Computed values

Formula, Theory, Remark, Thermochemical threshold energy at 0 K [eV]
gas-phase dissociative electron attachment e⁻ + MgEtCl → MgCl⁻ + C2H5, r2SCAN-D4//ωB97X-D3(BJ), not checked against measurements, 0.71
gas-phase dissociative ionization e⁻ + InF3(SMe2) → InF3⁺ + Me2S + 2 e⁻, ωB97M-V//ωB97X-D3(BJ), not checked against measurements, 14.23